zinc-blende AlP(110) surface (F4̄3m), 13.6 Å film by HSE06@PBE -> theoretical direct band gap 2.186 eV [experiment: bulk AlP (F-43m): smallest direct gap 3.6 eV (298 K, at zone centre)]